First-principles data

* tetragonal CaSc$_2$In$_3$ in P4/mmm: HSE06 (remark: doubtful: it includes the strain energy of another functional's geometry) ΔE$_f$ -0.48 eV/atom
* tetragonal Ca$_3$BeN$_2$O in P4/mmm: PET-OMAD-S (machine-learned potential) lowest optical phonon frequency at Γ (imaginary shown as negative) 127.8 cm^-1, mean κ$_{lat}$ (T = 300 K) 10.11 W/(m K), κ$_L$ (⊥ c, 300 K) 11.98 W/(m K), c-axis phonon thermal conductivity κ$_{ph}$ at T = 300 K 6.353 W/(m K), average κ$_L$ at 300 K (isotopically pure) 10.28 W/(m K)
* tetragonal EuAgSeF in P4/nmm, +2% uniaxial strain along [110]: PBEsol+U net magnetization 1.75 μB/atom
* triclinic CuSnF$_6$ in P$\bar{1}$: N12-SX theoretical energy band gap 4.31 eV